Compound & Space group & Case & Theory & Remark & Result \\
\hline
BaZnOTe & No. 63 & - & r2SCAN & - & density 6.08 g/cm³; energy above competing phases 92 meV/atom; cohesive energy 3.94 eV/atom \\
Sr$_{7}$In$_{3}$N$_{2}$ & No. 65 & (021) slab & r2SCAN & - & surface energy 0.58 J/m2 \\
1:2 ordered perovskite barium magnesium niobium oxide & - & start: r²SCAN & G0W0 from r2SCAN & - & least direct gap by G0W0 from r2SCAN 4.88 eV; excess of the least direct gap over the band gap by G0W0 from r2SCAN 0.19 eV \\
CaMg$_{2}$F$_{6}$ & No. 162 & (10$\bar{1}$1) slab & r2SCAN & - & surface energy 0.66 J/m2 \\
Nb$_{8}$GaC$_{4}$ & No. 12 & - & r2SCAN & - & bulk modulus 207 GPa \\
CsHgIn$_{6}$ & No. 166 & - & r2SCAN & - & net magnetic moment 0.00 μB/atom \\
yttrium indate (YInO$_{3}$) & No. 148 & (11$\bar{2}$0) slab & r2SCAN & - & surface energy 1.32 J/m2 \\
Li$_{2}$EuGeSe$_{4}$ & No. 121 & temperature: 300 & Boltzmann equation in the hybrid HSE06 & - & mean width of the phonons, as a share of their frequency, at 300 K by the Boltzmann equation in HSE06 2.48 %; share of the lattice thermal conductivity that is tunnelling between modes at 300 K by the Boltzmann equation in HSE06 6.16 % \\
BaSbF$_{5}$ & No. 57 & - & r2SCAN+rVV10 & - & bulk modulus 32 GPa \\
monoclinic scandium oxide fluoride & No. 14 & wavelength: 193, thickness: 2000, diameter: 50, bias: 3, gap: HSE06, bands: semilocal, electron mobility: 2, hole mobility: 1.5 & a photodiode's simulation (drift-diffusion from r2SCAN and HSE06, with an input set by hand) & with an input set by hand & quantum efficiency at 193 nm 0.00 %; bandwidth-efficiency product 0.00 GHz \\
Mn$_{3}$Au$_{5}$ & No. 12 & double counting: fixed, bands: r2scan, kelvin: 600, wavelength: 5000 & r2SCAN+DMFT at 600 K with a fixed double counting & - & paramagnet's gap in DMFT's optics 0.0 eV; reflectance at 5000 nm by DMFT 85 %; absorption coefficient at 5000 nm by DMFT 31.0 per μm; weight of the conductivity under 0.5 eV by DMFT, as a share of the bands' 83 %; solar absorptance of a flat surface by DMFT 33.7 %; daylight transmittance of a metal's 10 nm film by DMFT 24 % \\
CaRu$_{2}$As$_{2}$ & No. 139 & - & isotropic Eliashberg theory in r2SCAN & - & superconducting temperature by isotropic Eliashberg theory in r2SCAN, with any correction for spin-orbit coupling 0.0 K \\
wurtzite-stannite Cu2HgGeS4 & Pmn21 & - & DD-RSH-CAM with spin-orbit coupling & - & computed excess of the least direct gap over the band gap by DD-RSH-CAM 0.00 eV \\
baddeleyite-type tantalum oxide nitride & - & - & r2SCAN+rVV10 with independent particles and HSE06's gap & - & Abbe number 16.8; spread of the onset of absorption between polarisations 0.24 eV; electronic permittivity by independent particles 7.19; limiting solar efficiency of a film 500 nm thick 1.4 %; absorption coefficient at 589 nm 0.00 per μm \\
zinc orthoarsenite (Zn$_{3}$As$_{2}$O$_{6}$) & No. 14 & - & r2SCAN & - & net magnetic moment 0.00 μB/atom \\
cubic antiperovskite lithium oxide chloride & - & - & r2SCAN & - & volume 11.4 Å³/atom \\
ordered ZnSe$_{0.2}$S$_{0.8}$ & No. 82 & - & r2SCAN+rVV10 & - & formation energy -0.94 eV/atom \\
monoclinic NaSbS2 & C2/c & gap: HSE06, wavelength: 589, thickness: 500 & r2SCAN+rVV10 with independent particles and HSE06's gap & - & spread of the onset of absorption between polarisations 0.70 eV; absorption coefficient at 589 nm 4.34 per μm; limiting solar efficiency of a film 500 nm thick 23.2 %; electronic permittivity by independent particles 7.78 \\
Bi2SiO5 & Cmc21 & - & r2SCAN+rVV10 & - & density 7.96 g/cm³; energy above competing phases 2 meV/atom; cohesive energy 5.04 eV/atom \\
ordered Bi$_{2}$Te$_{1.5}$S$_{1.5}$ & No. 160 & - & Boltzmann equation in r2SCAN+rVV10 & - & share of the lattice thermal conductivity that is tunnelling between modes at 300 K by the Boltzmann equation in r2SCAN 12.22 %; mean width of the phonons, as a share of their frequency, at 300 K by the Boltzmann equation in r2SCAN 4.32 %; mean lattice thermal conductivity at 300 K by the Boltzmann equation in r2SCAN 1.60 W/(m K) \\
sulvanite copper niobium selenide & - & - & Boltzmann equation in r2SCAN & - & share of the lattice thermal conductivity that is tunnelling between modes at 300 K by the Boltzmann equation in r2SCAN 1.00 %; ratio of the best direction's lattice thermal conductivity to the worst's at 300 K by the Boltzmann equation in r2SCAN 1.00; lattice thermal conductivity in its worst direction at 300 K by the Boltzmann equation in r2SCAN 5.63 W/(m K); mean width of the phonons, as a share of their frequency, at 300 K by the Boltzmann equation in r2SCAN 1.60 %; mean lattice thermal conductivity in r2SCAN at 300 K 5.6 W/(m K) \\
Cu$_{2}$SiTe$_{3}$ & No. 9 & - & HSE06 & - & computed band gap 1.02 eV \\
BiIn$_{2}$Se$_{4}$ & No. 74 & - & Eliashberg theory (on r2SCAN's linear response, with PBEsol's spin-orbit correction) & - & coherence length without defects in r2SCAN, with any correction for spin-orbit coupling 60 nm; product of λ and the phonons' mean square energy in r2SCAN, with any correction for spin-orbit coupling 111 meV²; logarithmic mean energy of the phonons that couple 6.7 meV \\
trirutile-type magnesium bismuthate & - & - & r2SCAN & - & lattice thermal conductivity along a at 300 K by the Boltzmann equation in r2SCAN 13.29 W/(m K); lattice thermal conductivity along b at 300 K by the Boltzmann equation in r2SCAN 13.29 W/(m K); lattice thermal conductivity along c at 300 K by the Boltzmann equation in r2SCAN 13.86 W/(m K); free path beyond which half of the heat is carried at 300 K by the Boltzmann equation in r2SCAN 74.6 nm; mean lattice thermal conductivity with one isotope of each element at 300 K by the Boltzmann equation in r2SCAN 13.52 W/(m K); share of the heat-carrying phonons' scattering that is by four-phonon collisions at 300 K by the Boltzmann equation in r2SCAN 4.6 % \\
HfTiAl & No. 194 & (11$\bar{2}$0) slab & PBEsol & - & work function 4.39 eV \\
Ba$_{3}$(BO$_{3}$)As & No. 194 & (10$\bar{1}$2) slab & r2SCAN & may be polar & surface energy 1.10 J/m2 \\
inverse perovskite Ba$_{3}$PbO & No. 221 & - & r2SCAN & - & density 6.38 g/cm³; energy above competing phases -55 meV/atom; cohesive energy 3.96 eV/atom; states at Fermi level 0.02 per eV per atom \\
CoSi$_{4}$ & No. 139 & - & r2SCAN & - & net magnetic moment 0.00 μB/atom \\
Ti$_{3}$MoN$_{4}$ & No. 221 & - & HSE06 & - & density 6.45 g/cm³; energy above competing phases 107 meV/atom \\
Li$_{2}$Ca$_{3}$N$_{6}$ & No. 193 & - & r2SCAN & the magnetic order is undecided & largest atomic moment 0.06 μB; magnetisation 0.03 T; size of the spin polarisation at Fermi level 15 %; lead of parallel spins over the best other order 4 meV per magnetic atom \\
Dy2Ti2O7 & Fd-3m & - & r2SCAN0 & without LO-TO splitting & highest zone-center phonon frequency 822 cm-1 \\
Ca$_{5}$As$_{3}$ & No. 193 & - & Meep, on r2SCAN & - & wire-grid extinction ratio at 248 nm 23.5 dB; wire-grid transmittance at 248 nm 44 % \\